Simulation summary

According to a mean-field microkinetic model on RPBE//rev-vdW-DF2 (worse than guessing on published processes), thermal ALD of NiSi2 on Si-terminated NiSi2(111) from Ni(acac)2, then Si2H6 (doses: 10 Pa for 2 s then 100 Pa for 10 s, with 5 s purges, acac: acetylacetonate) (remark: this model missed its lab check; the model has no sink for the precursor's carbon, so any that stays limits growth; saturation is unsure, as dense layers rebuild the surface; no growth of NiSi2; that may be false, as this functional puts deposition too far uphill) has a net Ni atom uptake per ALD cycle at 100 °C of 0.00 atoms/nm², a net Si atom uptake per ALD cycle at 100 °C of 0.00 atoms/nm², a net Ni atom uptake per ALD cycle at 200 °C of 0.00 atoms/nm², a net Si atom uptake per ALD cycle at 200 °C of 0.00 atoms/nm², a net Ni atom uptake per ALD cycle at 300 °C of 0.00 atoms/nm² and a net Si atom uptake per ALD cycle at 300 °C of 0.00 atoms/nm². At the a mean-field microkinetic model on rev-vdW-DF2 (worse than guessing on published processes) level, the Ni-terminated Ni₂Si(100) surface (δ phase, cell edges b < a < c) exposed in turn to Ni(CO)₄, SiH₄ and H₂ during thermal ALD of Ni₂Si (doses: 10 Pa for 2 s then 100 Pa for 10 s then 100 Pa for 10 s, with 5 s purges) (remark: this model missed its lab check; growth from the precursor alone may be false; the model has no sink for the precursor's carbon, so any that stays limits growth; saturation is unsure, as dense layers rebuild the surface; unlimited, CVD-like growth from an endless supply of gas, off the film's composition, with solid C favoured) shows a net Ni atom uptake per ALD cycle at 100 °C of 1900 atoms/nm², a net Si atom uptake per ALD cycle at 100 °C of 3800 atoms/nm², a net Ni atom uptake per ALD cycle at 200 °C of 57000 atoms/nm², a net Si atom uptake per ALD cycle at 200 °C of 110000 atoms/nm², a net Ni atom uptake per ALD cycle at 300 °C of 170000 atoms/nm² and a net Si atom uptake per ALD cycle at 300 °C of 340000 atoms/nm². According to a mean-field microkinetic model on optB88-vdW//rev-vdW-DF2 (worse than guessing on published processes), the Ni(acac)2/SiH₄ thermal ALD process for NiSi on NiSi(111) with mixed Ni/Si termination (doses: 10 Pa for 2 s then 100 Pa for 10 s, with 5 s purges, acac: acetylacetonate) (remark: this model missed its lab check; growth from the precursor alone may be false; the model has no sink for the precursor's carbon, so any that stays limits growth; saturation is unsure, as dense layers rebuild the surface; no growth of NiSi, with solid C favoured; that may be false, as this functional puts deposition too far uphill; not yet steady) has a net Ni atom uptake per ALD cycle at 300 °C of 0.00 atoms/nm² and a net Si atom uptake per ALD cycle at 300 °C of 0.00 atoms/nm².